Simulation summary

Formula; Space group; Functional; Remark; Result
iron aluminum germanide Fe4AlGe; Pmc2_1, #26; r2SCAN with spin–orbit coupling; -; "magnetic anisotropy constant 0.12 MJ/m³; magnetic anisotropy energy 0.014 meV per magnetic atom; magnetic anisotropy field 0.19 T; magnetic hardness parameter 0.25; bound on the energy product 204 kJ/m³"
actinium cobalt iridium oxide AcCoIrO6; P312, #149; r2SCAN with spin–orbit coupling; may be wrong, to judge by measurements; "magnetic anisotropy constant 29.9 MJ/m³; magnetic anisotropy energy 22 meV per magnetic atom"